formula	symmetry	system	theory	ionisation energy [eV]
Cs2Te2	Pbam	(100) surface	r2SCAN+rVV10	2.93
ScBr2Cl	Immm	(010) surface	r2SCAN+rVV10	7.43
Be<sub>2</sub>AlF<sub>7</sub>(01-12) surface	R-3	-	r²SCAN	10.14
Ba<sub>2</sub>Sn(11-24) surface	P6<sub>3</sub>/mmc	-	r²SCAN	2.53
Mg2CdAs2	Fdd2	(100) surface	r2SCAN+rVV10	5.14
Mn5Sc2S8	I-4m2	(110) surface	r²SCAN	6.33
PtGaSnIrS2	P21	(100) surface	r²SCAN	5.40
GaO(NO<sub>3</sub>)	Pca2<sub>1</sub>	(010) face	r2SCAN+rVV10	8.98
ordered Ge<sub>0.75</sub>Si<sub>0.25</sub>(100) surface	I-42d	-	r²SCAN	5.01
alpha-CsSb(101) surface	P2<sub>1</sub>2<sub>1</sub>2<sub>1</sub>	-	r²SCAN	2.10
Cs<sub>2</sub>CdGeTe<sub>4</sub>(001) surface	C2/c	-	r2SCAN+rVV10	4.10
RbAgHgTe<sub>2</sub>(001) surface	Pnma	-	r2SCAN+rVV10	4.52
MgZr4N6	C2/m	(131) surface	r²SCAN	4.34
Ni4Ta2O9	P-3c1	(10-12) surface	r2SCAN+U	6.75
LiCaPbInSe<sub>4</sub>(110) surface	Imma	-	r²SCAN	5.17
KSbS2	C2/c	(001) surface	r2SCAN+rVV10	4.86
BaAl2Sb4	C2/m	(100) surface	r2SCAN+rVV10	2.79
WN<sub>2</sub>(100) surface	Fd-3m	-	r²SCAN	6.18
Li<sub>3</sub>AuZnGaAs<sub>3</sub>(011) surface	C222<sub>1</sub>	-	r²SCAN	4.00
BaBi<sub>2</sub>O<sub>6</sub>(0001) surface	P-31m	-	r2SCAN+rVV10	5.20
ordered Sb<sub>2</sub>Te<sub>0.5</sub>S<sub>2.5</sub>(010) surface	Pmn2<sub>1</sub>	-	r2SCAN+D4	5.38
Cs<sub>2</sub>PbF<sub>6</sub>(0001) surface	P-3m1	-	r²SCAN	8.31
MgIrSbS<sub>3</sub>(001) surface	P2<sub>1</sub>	-	r2SCAN+rVV10	5.14
Li<sub>2</sub>Ba<sub>3</sub>Te<sub>2</sub>F<sub>4</sub>(105) surface	I4/mmm	-	r²SCAN	3.84
Y<sub>2</sub>CSe(10-14) surface	R-3m	-	r²SCAN	3.78
Hg3Te2I2	C2	(101) surface	r2SCAN+rVV10	5.92
SbTeI(101) surface	Pnma	-	r2SCAN+D4	5.68
LuCuO2	R-3m	(01-12) surface	r²SCAN	4.71
alpha-AgAlO<sub>2</sub>(01-12) surface	-	-	r²SCAN	5.31
Sc<sub>2</sub>Te<sub>2</sub>Se(0001) surface	R-3m	-	r2SCAN+rVV10	5.61
InTaO<sub>3</sub>(100) surface	Fd-3m	-	r²SCAN	4.83
LuGaO<sub>3</sub>(10-10) surface	P6<sub>3</sub>/mmc	-	r²SCAN	5.88